Simulation summary

At the r²SCAN+rVV10 level, CdSbP in C2 shows an antimony electric field gradient (V_zz) of -24.0 ×10²¹ V/m², an EFG asymmetry parameter η at the Sb site of 0.84, an unsigned quadrupole coupling constant (QCC) of Sb of 315 MHz, a max. NQR freq. (Sb) of 85.5 MHz, a phosphorus electric field gradient (V_zz) of 5.58 ×10²¹ V/m² and an EFG asymmetry parameter η at the P site of 0.62. According to HSE06 hybrid DFT, ScNiP in Pnma, orthorhombic has a calculated band gap of 0.00 eV.